First-principles data

Hg₂Cd₃O₄(OH)Cl (C2/m) by r2SCAN+rVV10 => atomic volume 15 A^3/atom